Simulation summary

Compound  System  Functional  Remark  Result
α-cristobalite SiO2(101) with 4.9 single silanols per nm²  etch step (*O)SiF3 + CH3F(g) → *OCH3 + SiF4(g) (CH3F breaking the last Si-O back bond; once the site has reacted with 2 HF), 1.63 nm² cell  HSE06-D3(BJ)//r2SCAN+rVV10  the saddle covers only a later part of the step  computed energy gap Eg of the thin slab with its surface states at the transition state 4.27 eV
β-Si3N4(0001) (NH2: 6.0/nm², NH: 6.0/nm²)  reaction N-H* + SiH2I2 → N-SiHI2* + H2 (first ligand exchange), simulation box cross-sectional area: 1.50 nm2  r2SCAN+rVV10  -  computed gap between the highest occupied and lowest unoccupied levels of the unreacted thin slab (surface states included) 3.70 eV; computed band gap Eg of the thin slab with surface states at the transition-state geometry 2.85 eV; computed band gap of the thin slab after the reaction step (surface states included, any gas-phase product removed) 3.07 eV